First-principles data

- clean wurtzite ZnO(10-10), ordered monolayer of the carboxylic acid C9H18O2 (R-COOH → RCOO* + H*, R = octyl, H* on a surface anion), 2.98 molecules/nm², 1 per cell: BEEF-vdW on rev-vdW-DF2 geometries (remark: not checked against measurements) reaction energy per molecule (from the uncoated surface and the gas, negative if favourable) -2.68 eV
- bare W(110) surface, ordered monolayer of the carboxylic acid C12H22O2 (R-COOH → RCOO* + ½ H2, R = undec-10-enyl), 3.54 molecules/nm², 1 per cell: rev-vdW-DF2 (remark: not checked against measurements; a carboxylate has bent over, and binds through its carbon too) reaction energy per molecule (from the uncoated surface and the gas, negative if favourable) -3.13 eV, reaction energy per area (from the uncoated surface and the gas, negative if favourable) -11.1 eV/nm²
- 4H-SiC(0001) surface with 1 ML OH (one per outermost Si atom), ordered monolayer of the aminosilane C15H36N2Si (O-H* + R-SiMe2(NMe2) → O-SiMe2R* + HNMe2, R = 11-aminoundecyl), 2.44 molecules/nm², 1 per cell: optB88-vdW on rev-vdW-DF2 geometries (remark: not checked against measurements; on the hexagonally stacked one of this polytype's two terraces) reaction energy per molecule (from the uncoated surface and the gas, negative if favourable) -1.38 eV
- clean rutile TiO$_{2}$(110), ordered monolayer of the sulfonic acid C8H18O3S (R-SO3H → RSO3* + H*, R = octyl, H* on a surface anion), 3.49 molecules/nm², 2 per cell: BEEF-vdW on rev-vdW-DF2 geometries (remark: not checked against measurements; sensitive to the slab's thickness) reaction energy per molecule (from the uncoated surface and the gas, negative if favourable) -1.95 eV
- bare Nb(110), ordered monolayer of the carboxylic acid C7H6O2 (R-COOH → RCOO* + ½ H2, R = phenyl), 3.72 molecules per nm², 2 per cell: r²SCAN+rVV10 on rev-vdW-DF2 geometries (remark: not checked against measurements; a carboxylate has bent over, and binds through its carbon too) reaction energy per molecule (from the uncoated surface and the gas, negative if favourable) -3.76 eV
- unmodified RuAl (110) surface, ordered monolayer of the carboxylic acid C11H5F17O2 (R-COOH → RCOO* + ½ H2, R = 1H,1H,2H,2H-perfluorodecyl), 3.19 molecules/nm², 2 per cell: BEEF-vdW on rev-vdW-DF2 geometries (remark: not checked against measurements; r2SCAN+rVV10's magnetism here may be an artefact) reaction energy per molecule (from the uncoated surface and the gas, negative if favourable) -1.90 eV, work function of the uncoated surface 4.91 eV
- clean rutile GeO$_{2}$(110), ordered monolayer of the alcohol C8H18O (R-OH → RO* + H*, R = octyl, H* on a surface anion), 3.74 molecules/nm², 2 per cell: optB88-vdW on rev-vdW-DF2 geometries (remark: not checked against measurements; sensitive to the slab's thickness; protons moved, so the layer isn't quite the equation's product) reaction energy per molecule (from the uncoated surface and the gas, negative if favourable) -2.35 eV
- bare Mo(110), ordered monolayer of the alcohol C4H10O (R-OH → RO* + ½ H2, R = butyl), 4.09 molecules per nm², 2 per cell: rev-vdW-DF2 (remark: not checked against measurements) reaction energy per molecule (from the uncoated surface and the gas, negative if favourable) -1.96 eV, reaction energy per area (from the uncoated surface and the gas, negative if favourable) -8.0 eV/nm², work function of the uncoated surface 4.85 eV
- clean (1-102) facet of α-phase Al$_{2}$O$_{3}$, ordered monolayer of the sulfonic acid C6H6O3S (R-SO3H → RSO3* + H*, R = phenyl, H* on a surface anion), 2.74 molecules/nm², 2 per cell: r²SCAN+rVV10 on rev-vdW-DF2 geometries (remark: not checked against measurements) reaction energy per molecule (from the uncoated surface and the gas, negative if favourable) -3.95 eV
- unmodified TiN (100) surface, ordered monolayer of the amine C10H6F17N (R-NH2 → RNH2*, R = 1H,1H,2H,2H-perfluorodecyl), 3.2 molecules/nm², 2 per cell: optB88-vdW on rev-vdW-DF2 geometries (remark: not checked against measurements) reaction energy per molecule (from the uncoated surface and the gas, negative if favourable) -2.09 eV
- bare Cu(110) surface, ordered monolayer of the phosphonic acid C18H39O3P (R-PO(OH)2 → RPO3H* + ½ H2, R = octadecyl), 3.72 molecules/nm², 1 per cell: r²SCAN+rVV10 on rev-vdW-DF2 geometries (remark: not checked against measurements; a thicker slab binds a little more weakly) reaction energy per molecule (from the uncoated surface and the gas, negative if favourable) -3.71 eV
- clean rutile SnO$_{2}$(110), ordered monolayer of the amine C12H27N (R-NH2 → RNH2*, R = dodecyl), 2.33 molecules/nm², 1 per cell: optB88-vdW on rev-vdW-DF2 geometries (remark: not checked against measurements; sensitive to the slab's thickness) reaction energy per molecule (from the uncoated surface and the gas, negative if favourable) -3.35 eV
- unmodified NiAl (110) surface, ordered monolayer of the amine C4H11N (R-NH2 → RNH2*, R = butyl), 4.33 molecules/nm², 1 per cell: rev-vdW-DF2 (remark: not checked against measurements) reaction energy per molecule (from the uncoated surface and the gas, negative if favourable) -1.04 eV, reaction energy per area (from the uncoated surface and the gas, negative if favourable) -4.5 eV/nm², work function of the uncoated surface 4.96 eV
- bare tetragonal SrTiO3(001), SrO-ended, ordered monolayer of the amine C10H6F17N (R-NH2 → RNH2*, R = 1H,1H,2H,2H-perfluorodecyl), 2.2 molecules/nm², 2 per cell: BEEF-vdW on rev-vdW-DF2 geometries (remark: not checked against measurements) reaction energy per molecule (from the uncoated surface and the gas, negative if favourable) -1.32 eV
- bare Rh(111) surface, ordered monolayer of the alcohol C10H5F17O (R-OH → RO* + ½ H2, R = 1H,1H,2H,2H-perfluorodecyl), 3.22 molecules/nm², 2 per cell: rev-vdW-DF2 (remark: not checked against measurements) reaction energy per molecule (from the uncoated surface and the gas, negative if favourable) -0.94 eV, reaction energy per area (from the uncoated surface and the gas, negative if favourable) -3.0 eV/nm², work function of the uncoated surface 5.45 eV
- Si(111), with one OH on each top Si atom, ordered monolayer of the silanetriol C12H28O3Si (O-H* + R-Si(OH)3 → O-Si(OH)2R* + H2O, R = dodecyl), 3.91 molecules per nm², 2 per cell: BEEF-vdW on rev-vdW-DF2 geometries (remark: not checked against measurements; the silanes aren't cross-linked) reaction energy per molecule (from the uncoated surface and the gas, negative if favourable) -1.09 eV
- H-terminated diamond(111), with one H on each top C atom, ordered monolayer of the alkene C20H40 (C-H* + R-CH=CH2 → C-CH2CH2R*, R = octadecyl), 4.56 molecules/nm², 1 per cell: optB88-vdW on rev-vdW-DF2 geometries (remark: not checked against measurements) reaction energy per molecule (from the uncoated surface and the gas, negative if favourable) -2.47 eV